Computed values

HSE12s predicts that Hf2ZrPt3Ni3Zn3 (Imm2) (remark: doubtful: the cell and its end members may not have kept one structure) has an enthalpy of mixing ΔH_mix from the F-43m end members HfPtNiZn and ZrPtNiZn of 0.101 meV/atom.